Relaxed structures from a DFT study of N on O's site next to Ta on Hf's site in HfO2 (P21/c)

They can include metastable forms and reference structures, such as a clean host or a free molecule. Learned potentials proposed many of the starting structures, and made any amorphous part.

A periodic cell (Hf47NO95Ta, charge -1, net moment 1 μB), relaxed in HSE06:
144
Lattice="-4.2489 10.3633 -5.2169 4.2489 10.3633 5.2169 11.0918 -5.1816 -5.2374" pbc="T T T"
Ta 7.686 5.377 -8.96
O 6.136 6.512 -7.94
O 6.665 3.867 -7.7
O 6.652 9.026 -7.735
O 8.438 6.017 -7.074
O 8.487 0.876 -7.044
O 3.357 6.053 -7.028
O 8.481 11.23 -7.048
Hf 5.086 4.968 -6.757
Hf 5.085 10.149 -6.757
Hf 7.305 2.375 -6.322
Hf 7.304 7.547 -6.335
Hf 2.187 7.557 -6.309
O 9.029 8.626 -6.052
O 9.019 -1.709 -6.029
O 3.902 3.467 -6.022
O 9.02 3.465 -6.029
O -1.172 8.622 -6.042
O 3.911 8.644 -6.032
O 10.848 1.261 -5.352
O 10.846 6.431 -5.358
O 10.838 -3.876 -5.348
O 5.737 1.259 -5.346
O 0.634 6.433 -5.336
O 5.738 6.442 -5.339
O 0.628 11.616 -5.342
O 5.729 11.622 -5.344
O 10.847 11.597 -5.345
O 6.213 3.925 -5.108
O 1.116 9.108 -5.109
O 6.226 9.11 -5.127
O 8.049 1.718 -4.43
O 2.94 6.903 -4.42
O 8.054 6.889 -4.446
O -2.183 12.043 -4.443
O 2.932 12.084 -4.423
O 8.058 12.078 -4.445
Hf 9.769 7.979 -4.155
Hf 9.821 13.226 -4.169
Hf 9.777 -2.379 -4.146
Hf 4.648 2.808 -4.142
Hf 9.768 2.808 -4.147
Hf -0.479 7.998 -4.139
Hf 4.658 7.991 -4.147
Hf -0.484 13.155 -4.142
Hf 4.65 13.173 -4.141
Hf 6.875 0.216 -3.708
Hf 11.987 0.218 -3.717
Hf 1.757 5.4 -3.701
Hf 6.871 5.397 -3.707
Hf 12.001 5.387 -3.699
Hf 1.755 10.579 -3.703
Hf 6.889 10.593 -3.719
Hf 11.986 10.583 -3.719
Hf 6.876 15.76 -3.701
O 8.591 -0.867 -3.424
O 3.475 4.311 -3.414
O 8.583 4.305 -3.422
O -1.657 9.486 -3.415
O 3.476 9.494 -3.424
O 8.595 9.487 -3.433
O 3.47 14.672 -3.422
O 8.575 14.667 -3.406
O 5.31 1.338 -2.734
O 10.419 1.331 -2.741
O 0.196 6.52 -2.725
O 5.306 6.516 -2.731
O 10.419 6.512 -2.742
O 0.185 11.696 -2.727
O 5.31 11.698 -2.736
O 10.435 11.711 -2.737
O 5.302 16.882 -2.734
O 5.79 -1.334 -2.507
O 10.891 3.844 -2.512
O 0.673 3.85 -2.5
O 5.784 3.851 -2.5
O 0.665 9.034 -2.499
O 5.788 9.026 -2.517
O 10.901 9.026 -2.513
O 0.666 14.205 -2.498
O 5.777 14.212 -2.504
O 2.513 0.872 -1.831
O 7.615 0.873 -1.816
O 2.502 6.054 -1.81
O 7.62 6.057 -1.825
O 12.73 6.053 -1.816
O 2.503 11.235 -1.818
O 7.619 11.237 -1.825
O 2.494 16.407 -1.816
Hf 4.22 -0.22 -1.535
Hf -0.893 4.965 -1.524
Hf 4.218 4.966 -1.525
Hf 9.336 4.965 -1.537
Hf -0.912 10.144 -1.541
Hf 4.224 10.147 -1.541
Hf 9.34 10.151 -1.545
Hf -0.889 15.329 -1.523
Hf 4.2 15.339 -1.531
Hf 1.328 2.367 -1.094
Hf 6.437 2.378 -1.092
Hf 11.564 2.372 -1.091
Hf 11.565 7.55 -1.102
Hf 1.321 7.561 -1.09
Hf 6.442 7.559 -1.099
Hf 1.321 12.733 -1.089
Hf 6.44 12.744 -1.098
Hf 1.293 17.975 -1.059
O 3.04 3.458 -0.809
O 8.152 3.467 -0.812
O 13.235 3.486 -0.82
O 3.041 8.649 -0.813
O 8.161 8.645 -0.822
O 3.041 13.819 -0.805
O 4.875 6.439 -0.122
O 9.988 6.44 -0.13
O 4.874 11.618 -0.126
O 0.245 3.936 0.11
O 5.343 3.922 0.111
O 10.458 3.928 0.103
O 0.241 9.103 0.114
O 5.358 9.108 0.082
O 10.466 9.112 0.098
O 0.242 14.276 0.114
O 5.35 14.285 0.111
N 0.295 19.507 0.103
O 2.07 6.897 0.792
O 7.184 6.903 0.787
O 12.294 6.907 0.794
O 2.072 12.071 0.796
O 7.184 12.085 0.785
O 2.096 17.228 0.792
Hf 3.789 7.991 1.076
Hf 8.904 7.988 1.069
Hf 3.787 13.167 1.083
Hf 6.003 5.405 1.532
Hf 6.009 10.575 1.506
O 2.604 4.301 1.801
O 2.61 9.473 1.816
O 7.736 9.499 1.784
O 2.607 14.658 1.813
O 4.422 6.519 2.493
O 4.451 11.698 2.491
O 4.94 9.029 2.663
Hf 3.398 10.131 3.729

A periodic cell (Hf47NO95Ta, charge -1, net moment 1 μB), relaxed in HSE06:
144
Lattice="-4.2489 10.3633 -5.2169 4.2489 10.3633 5.2169 11.0918 -5.1816 -5.2374" pbc="T T T"
Hf 7.738 5.397 -8.931
O 6.172 6.516 -7.956
O 6.649 3.849 -7.726
O 6.653 9.025 -7.744
O 8.48 0.87 -7.042
O 8.483 6.05 -7.044
O 3.368 6.059 -7.033
O 8.483 11.236 -7.048
Hf 5.09 10.148 -6.764
Hf 5.082 4.963 -6.749
Hf 7.301 2.373 -6.319
Hf 2.191 7.564 -6.31
Hf 7.308 7.558 -6.324
O 9.028 8.639 -6.051
O 9.023 -1.72 -6.039
O 3.903 3.462 -6.036
O 9.015 3.461 -6.039
O -1.198 8.638 -6.025
O 3.902 8.66 -6.017
O 10.854 -3.923 -5.352
O 10.834 1.255 -5.351
O 10.849 6.436 -5.355
O 10.852 11.622 -5.354
O 5.736 1.252 -5.348
O 0.627 6.442 -5.341
O 5.737 6.442 -5.342
O 0.628 11.615 -5.332
O 5.741 11.62 -5.348
O 6.228 9.109 -5.151
O 6.212 3.926 -5.115
O 1.115 9.107 -5.1
O 8.042 1.717 -4.431
O 2.934 6.912 -4.418
O 8.048 6.906 -4.435
O -2.179 12.084 -4.412
O 2.942 12.066 -4.423
O 8.053 12.093 -4.441
Hf 9.772 -2.374 -4.156
Hf 4.641 2.802 -4.151
Hf 9.771 7.989 -4.157
Hf 9.766 13.172 -4.15
Hf 9.762 2.804 -4.149
Hf -0.459 7.988 -4.137
Hf 4.669 7.987 -4.143
Hf -0.454 13.164 -4.136
Hf 4.653 13.164 -4.139
Hf 6.867 0.212 -3.707
Hf 11.997 0.223 -3.725
Hf 1.761 5.399 -3.704
Hf 6.872 5.407 -3.688
Hf 11.985 5.394 -3.712
Hf 1.775 10.571 -3.673
Hf 6.873 10.578 -3.719
Hf 11.989 10.577 -3.717
Hf 6.872 15.761 -3.708
O 8.588 -0.876 -3.427
O 3.474 4.307 -3.426
O 8.583 4.309 -3.428
O -1.641 9.489 -3.413
O 3.518 9.499 -3.371
O 8.611 9.506 -3.448
O 3.477 14.667 -3.419
O 8.591 14.677 -3.423
O 5.306 1.334 -2.733
O 10.422 1.333 -2.741
O 0.189 6.51 -2.731
O 5.288 6.522 -2.726
O 10.415 6.518 -2.74
O 0.206 11.689 -2.725
O 5.295 11.68 -2.732
O 10.426 11.701 -2.743
O 5.308 16.878 -2.735
O 5.85 9.039 -2.588
O 5.79 -1.335 -2.504
O 0.677 3.841 -2.505
O 5.781 3.843 -2.505
O 10.89 3.849 -2.512
O 0.663 9.023 -2.504
O 10.906 9.027 -2.515
O 0.675 14.201 -2.501
O 5.787 14.202 -2.509
O 2.501 0.866 -1.8
O 7.619 0.872 -1.824
O 2.498 6.043 -1.818
O 7.601 6.045 -1.815
O 12.725 6.055 -1.823
O 2.517 11.207 -1.783
O 7.632 11.244 -1.844
O 2.508 16.418 -1.814
Hf 4.208 -0.212 -1.536
Hf -0.89 4.965 -1.528
Hf 4.222 4.964 -1.529
Hf 9.31 4.976 -1.537
Hf -0.893 10.142 -1.522
Ta 4.272 10.1 -1.525
Hf 9.331 10.142 -1.547
Hf -0.885 15.33 -1.532
Hf 4.221 15.327 -1.533
Hf 1.335 2.364 -1.099
Hf 6.437 2.369 -1.093
Hf 11.557 2.381 -1.106
Hf 1.333 7.556 -1.083
Hf 6.38 7.622 -1.073
Hf 11.551 7.556 -1.102
Hf 1.347 12.718 -1.09
Hf 6.43 12.716 -1.103
Hf 1.326 17.918 -1.095
O 3.049 3.456 -0.808
O 8.157 3.453 -0.811
O 13.27 3.469 -0.817
O 8.172 8.633 -0.829
O 2.984 8.676 -0.816
O 3.039 13.837 -0.806
O 4.858 6.402 -0.114
O 9.992 6.436 -0.127
O 4.84 11.655 -0.14
O 0.244 3.927 0.105
O 5.362 3.909 0.108
O 10.465 3.925 0.102
O 0.221 9.107 0.117
N 5.318 9.136 0.051
O 10.472 9.105 0.099
O 0.242 14.292 0.108
O 5.356 14.296 0.1
O 0.241 19.471 0.118
O 2.065 6.895 0.781
O 7.186 6.896 0.793
O 12.301 6.899 0.786
O 2.059 12.094 0.81
O 7.183 12.071 0.771
O 2.07 17.264 0.798
Hf 3.814 8.022 1.055
Hf 8.89 7.989 1.067
Hf 3.793 13.164 1.075
Hf 6.007 5.4 1.51
Hf 5.98 10.551 1.466
O 2.618 4.311 1.798
O 2.596 9.49 1.819
O 7.735 9.497 1.794
O 2.614 14.676 1.803
O 4.453 6.517 2.493
O 4.432 11.692 2.486
O 4.919 9.032 2.735
Hf 3.356 10.149 3.688
